r2SCAN gives an O atom (bonded to 1 In and 2 Ga; 3.44 Å from the defect) at interstitial H (charge +1; as a hydroxyl; nearest metals In at 2.6 Å, Ga at 2.7 Å, In at 2.7 Å, In at 2.8 Å and In at 2.8 Å) in amorphous In-Ga-Zn oxide (In:Ga:Zn = 3:1:1) (remark: not checked against measurements; a learned potential made the glass; without the cell's charged background, about 0.2 eV higher per unit of positive charge; with the core hole its sign may differ) an initial-state O 1s binding-energy shift (relative to its element's mean in the defect-free film) of -0.06 eV and an initial-state O 1s binding-energy shift (relative to the same atom without the defect) of 0.04 eV.
r2SCAN gives an O atom (bonded to 2 Ga and 1 Zn; 3.15 Å from the defect) at interstitial H (charge -1; as a hydroxyl; nearest metals Ga at 2.5 Å, Zn at 2.6 Å, Zn at 2.8 Å, Zn at 2.8 Å and Ga at 3.1 Å) in a-Ga-Zn-O (cation ratio Ga:Zn = 1:1) (remark: not checked against measurements; a learned potential made the glass; metals trap two of the electrons; includes a lasting rearrangement of the glass; without the cell's charged background, about 0.2 eV higher per unit of positive charge; with the core hole its sign may differ) an initial-state O 1s binding-energy shift (relative to its element's mean in the defect-free film) of -0.26 eV and an initial-state O 1s binding-energy shift (relative to the same atom without the defect) of -0.18 eV.
r2SCAN gives an O atom (bonded to 3 In; 2.58 Å from the defect) at an O vacancy with one H 3.1 Å away (charge -1; as H on metal; the missing O was bonded to 3 In; the metals nearest to the vacant site are In at 1.5 Å, In at 2.1 Å, In at 2.4 Å, Zn at 2.4 Å and In at 3.6 Å) in amorphous In-Zn oxide (In:Zn = 2:1) (remark: not checked against measurements; a learned potential made the glass; it may ionize in a larger cell; metals trap two of the electrons, and in HSE06 such forms are almost never as stable as charge +1; includes a lasting rearrangement of the glass; without the cell's charged background, about 0.2 eV higher per unit of positive charge; with the core hole its sign may differ) an initial-state O 1s binding-energy shift (relative to its element's mean in the defect-free film) of 0.03 eV and an initial-state O 1s binding-energy shift (relative to the same atom without the defect) of 0.36 eV.
r2SCAN predicts that an O atom (bonded to 2 In and 2 Ga; 3.54 Å from the defect) at an O vacancy with one H 2.7 Å away (charge -1; as H on metal; the missing O was bonded to 1 In and 2 Ga; the metals nearest to the vacant site are Ga at 0.8 Å, In at 2.3 Å, Ga at 2.8 Å, Ga at 3.2 Å and Ga at 3.5 Å) in a-In-Ga-O (cation ratio In:Ga = 1:2) (remark: not checked against measurements; a learned potential made the glass; metals trap two of the electrons, and in HSE06 such forms are almost never as stable as charge +1; without the cell's charged background, about 0.2 eV higher per unit of positive charge; with the core hole its sign may differ) has an initial-state O 1s binding-energy shift (relative to its element's mean in the defect-free film) of 0.24 eV and an initial-state O 1s binding-energy shift (relative to the same atom without the defect) of -0.16 eV.